Computed values

crystal  space group  theory  remark  calculated direct band gap [eV]
Cd3In2SiO8  Cm  WC  doubtful: the gap is so narrow that the bands may be crossed or inverted  0.182